Calculated properties

W2TiTe6 (P-6m2, No. 187) was studied in PET-OMat-S (machine-learned potential) (remark: doubtful: it includes the strain energy of another functional's geometry), where its formation energy equals -0.24 eV/atom.

RuCuAl (Imma) was studied in DFT (r2SCAN) (remark: doubtful: it includes the strain energy of another functional's geometry), where its formation energy equals -0.15 eV/atom.

TaNbNiAl5 (Pmm2, No. 25) was studied in DFT (r2SCAN), where its Debye temperature ΘD from the average sound velocity equals 491.0 K.

LaInS2 (R-3m, No. 166) (external pressure of 1.5 GPa) was studied in hybrid DFT (HSE06), where its volumetric change equals -3.347 %.